First-principles data

Calculations on polar orthorhombic (Pca21) ZrO2 with Al on 6.25% of the cation sites and compensating vacancies on 1.56% of the O sites (clamped to the polar phase's (001) plane at -1% biaxial strain, in its own lowest orientation, one quasi-random Zr30Al2O63 cell) with HSE06 on r2SCAN+rVV10 geometries (remark: not checked against measurements) yield a highest occupied energy level vs. that of the ferroelectric Pca2_1 film, aligned on the anions of 0.00 eV and a lowest unoccupied level relative to that of the polar Pca21 film, aligned at the anions of 0.00 eV. With PBE0-D3(BJ)/SMD//B3LYP-D4 with 12 explicit outer waters, we obtain for the reaction of [TeO(OH)₂(H₂O)₂] with HF in water to give [TeF(OH)₃(H₂O)] and H₂O (remark: not checked against measurements, and ωB97M-V/SMD's mean absolute error on binding constants is 1.8 log units) a log K value for the reaction at 25 °C of 0.8. With scalar-relativistic r2SCAN, we obtain for a neutral O atom interacting with a neutral Pb atom in vacuum (lowest electronic state found) a highest occupied orbital eigenvalue ε_H at 1.8 Å of -6.37 eV. With r2SCAN meta-GGA, we obtain for an O atom (bonded to 3 In; 2.89 Å from the defect) at an O vacancy (charge +2; the missing O was bonded to 3 In and 1 Ga; nearest metals Ga at 2.1 Å, In at 2.3 Å, In at 2.6 Å, In at 2.6 Å and Ga at 3.3 Å) in a-InGaZnO₄ at a low density of 5.53 g/cm³ (remark: not checked against measurements; a learned potential made the glass; includes a lasting rearrangement of the glass; without the cell's charged background, about 0.2 eV higher per unit of positive charge; with the core hole its sign may differ) an initial-state O 1s core-level binding energy shift relative to the O average in the defect-free film of -0.07 eV and a defect-induced initial-state shift in the O 1s binding energy of the same atom of 0.34 eV. With r2SCAN+rVV10, we obtain for a free-standing (111) film of 5 cation layers cut from cubic P-43m ZrO2 (at +1.5% biaxial strain, bare, held to its symmetry) (remark: this method missed its lab check; keeps its phase only while its symmetry is held) a cation layer 1–2 spacing change vs. bulk (layer 1 on the higher-E_vac side) of -1.5 %, a cation layer 2–3 spacing change vs. bulk (layer 1 on the higher-E_vac side) of 0.2 %, a cation layer 3–4 spacing change vs. bulk (layer 1 on the higher-E_vac side) of 0.1 % and a cation layer 4–5 spacing change vs. bulk (layer 1 on the higher-E_vac side) of -1.5 %. With r2SCAN meta-GGA, we obtain for an In atom (bonded to 6 O; 3.48 Å from the defect) at an O vacancy holding two H (charge 0; as two H on metals; the missing O was bonded to 2 In and 2 Zn; nearest metals Zn at 1.9 Å, Zn at 2.3 Å, In at 2.4 Å, In at 2.6 Å and Zn at 2.7 Å) in amorphous oxide of In and Zn in the atomic ratio 1:3 (remark: such values missed their lab check, which had only other elements; a learned potential made the glass; includes a lasting rearrangement of the glass; the sign means little, as η is near 1) a ¹¹⁵In C_Q of -161 MHz and a η (EFG) of 0.93. With RPBE//rev-vdW-DF2, we obtain for adsorbed layer of H atoms on Al/Ni-terminated NiAl(110) (0.94 nm² cell) (remark: not checked against measurements; the surface itself rearranges) an average formation energy per adsorbed species at 21.3 per square nanometre, relative to H₂ in the gas phase of 0.14 eV and an average formation energy per adsorbed species at 23.4 per square nanometre, relative to H₂ in the gas phase of 0.19 eV. With harmonic transition-state theory on rev-vdW-DF2, we obtain for the reaction Mo(NH3)(Cp)* → Mo(Cp)* + NH3* on Mo/N-terminated β-Mo2N(001) (remark: this method missed its lab check on barriers; the program warned about an electronic state) a log10 of the backward rate constant in site⁻¹ s⁻¹ at 300 °C and unit coverages of 6.6.